Calculated properties

At the r2SCAN meta-GGA level, the (10-10) surface of Mg6In2Ga (space group P-62m) (13.9 Å film) (remark: doubtful: the k-mesh, or the interpolation on it, may be too coarse) shows an average DOS within approximately ±0.2 eV of the Fermi level of 0.269 states/eV per atom.

According to r²SCAN+rVV10, the (100) surface of Sc2SbSe (space group Pnma) (16.9 Å film) has an average DOS within approximately ±0.2 eV of the Fermi level of 0.499 states/eV per atom.